First-principles data

compound & system & method & remark & quadrupole coupling eQVzz/h of ⁴⁵Sc [MHz] & field-gradient asymmetry η \\
\hline
4H-SiC & Sc–Al complex (Sc_Si–Al_Si), 4H polytype, charge -1, spin 1/2, on the hexagonal site of Si and the quasi-cubic site of Si, about Cs symmetry, nucleus: Sc with 4 C at 2.09 to 2.17 Å, part of the defect, 2.14 Å from the atom with the most spin & HSE06 hybrid DFT & not checked against measurements; the sign means little, as η is near 1 & 13.6 & 0.98 \\